DFT results

r2SCAN gives Ca₂TaN₃ (space group Cmc2₁) a second-order elastic constant C11 of 264 GPa, a second-order elastic constant C12 of 87.6 GPa, a second-order elastic constant C13 of 29.4 GPa, a second-order elastic constant C22 of 167 GPa, a second-order elastic constant C23 of 68.2 GPa and a second-order elastic constant C33 of 306 GPa.